First-principles data

| crystal | space group | case | theory | remark | lowest optical phonon at the zone centre (negative if imaginary) [cm⁻¹] |
|---|---|---|---|---|---|
| C₁₀H₁₂N₂ | Cc | pressure: 1 GPa | rVV10 | doubtful: the cell isn't fully relaxed | 27.26 |